Computed values

* Zn12Lu (I4/mmm), r2SCAN structure: DFT (r2SCAN) average carrier speed at the Fermi level 11.2 ×10⁵ m/s
* Pd2Ta (Immm), r2SCAN structure, axes a < b < c: r2SCAN+SOC average carrier speed at the Fermi level 5.90 ×10⁵ m/s
* rock-salt SnAs (Fm-3m), r2SCAN structure: hybrid DFT (HSE06) average carrier speed at the Fermi level 16.4 ×10⁵ m/s
* IrNb (Pmma), r2SCAN structure, axes b < c < a: LAK average carrier speed at the Fermi level 5.34 ×10⁵ m/s
* Mo3BaSe3 (P63/m), r2SCAN structure: DFT (r2SCAN) average carrier speed at the Fermi level 5.23 ×10⁵ m/s
* MoP4 (C2/c), r2SCAN structure, axes a < c < b: DFT (PBEsol) average carrier speed at the Fermi level 3.62 ×10⁵ m/s
* bcc thallium metal, r2SCAN structure: r2SCAN+SOC (remark: the lattice has imaginary phonons at 295 K in one or more functionals) average carrier speed at the Fermi level 13.3 ×10⁵ m/s
* BaCd11 (I41/amd), r2SCAN structure: DFT (r2SCAN) average carrier speed at the Fermi level 8.46 ×10⁵ m/s